Computed values

## rhodium lead germanide (Rh6PbGe4) (#187)
r2SCAN meta-GGA results
density: 10.82 g/cm³
energy above competing phases: 25 meV/atom
cohesive energy: 5.09 eV/atom
states at Fermi level: 0.49 per eV per atom

## lanthanum thorium nitride (La3ThN4) (#160)
r2SCAN meta-GGA results
density: 8.01 g/cm³
cohesive energy: 6.21 eV/atom
states at Fermi level: 0.225 per eV per atom

## intermetallic Rh2Ga9 (#7)
r2SCAN meta-GGA results
density: 7.72 g/cm³
energy above competing phases: 5 meV/atom
cohesive energy: 3.65 eV/atom
states at Fermi level: 0.22 per eV per atom

## SrS2 (I4/mcm)
r2SCAN+rVV10 results
density: 3.55 g/cm³
energy above competing phases: 4 meV/atom
cohesive energy: 4.35 eV/atom

## Ag3RhBr6 (P21/c)
r2SCAN meta-GGA results
density: 6.09 g/cm³
energy above competing phases: 39 meV/atom
cohesive energy: 2.67 eV/atom

## PdP2H2 (P21/c)
r2SCAN+rVV10 results
density: 4.15 g/cm³
energy above competing phases: 33 meV/atom
cohesive energy: 3.51 eV/atom

## Pd6Ge2P (#143)
r2SCAN meta-GGA results
density: 10.19 g/cm³
energy above competing phases: 9 meV/atom
cohesive energy: 4.49 eV/atom
states at Fermi level: 0.18 per eV per atom

## lanthanum cobalt germanide (LaCoGe) (#129), treated as non-magnetic
r2SCAN meta-GGA results
density: 7.25 g/cm³
cohesive energy: 4.72 eV/atom
states at Fermi level: 0.732 per eV per atom

## CaSbAsO6 (#149)
r2SCAN meta-GGA results
density: 4.94 g/cm³
energy above competing phases: 18 meV/atom
cohesive energy: 4.71 eV/atom

## SmCuO2 (R-3m)
r2SCAN meta-GGA results
density: 6.20 g/cm³
energy above competing phases: 34 meV/atom

## Ba2ScSbO6 (Fm-3m)
r2SCAN meta-GGA results
density: 6.42 g/cm³
energy above competing phases: -126 meV/atom
cohesive energy: 5.72 eV/atom
experimental value: Ba2ScSbO6 (tetragonal): density 6.54 g/cm³

## Ir7Al (Fm-3m)
DFT (PBEsol) results
density: 20.40 g/cm³
states at Fermi level: 0.71 per eV per atom

## intermetallic Ho2RuPt (#71)
r2SCAN meta-GGA results
density: 13.17 g/cm³
energy above competing phases: 36 meV/atom
states at Fermi level: 0.38 per eV per atom

## potassium barium iron oxide (KBaFe2O6) (#166)
r2SCAN meta-GGA results
density: 5.10 g/cm³
energy above competing phases: 15 meV/atom
cohesive energy: 4.80 eV/atom

## cesium platinum germanide (Cs2Pt3Ge4) (#72)
r2SCAN+rVV10 results
density: 7.92 g/cm³
cohesive energy: 4.44 eV/atom
states at Fermi level: 0.14 per eV per atom

## AgAlGe2O6 (C2/c)
r2SCAN meta-GGA results
density: 5.48 g/cm³
energy above competing phases: 54 meV/atom
cohesive energy: 5.04 eV/atom